Simulation summary

formula & symmetry & case & theory & E$_{vac}$ − E$_{CBM}$ [eV] \\
\hline
CdSnAsSb & Cc & (010) surface, 4.5 Å film & r²SCAN+D3(BJ)-ATM & 4.17 \\
PbGeTeO6 & P312 & (11-20) surface, 10.2 Å film & DFT-r2SCAN & 4.52 \\
Cs$_{2}$MnCl$_{6}$ & Fm-3m, no. 225 & (110) face, 3.6 Å thick film & DFT-PBEsol & 4.85 \\
YZnAsO & R-3m & (11-20) surface, 5.9 Å film & SOGGA & 3.11 \\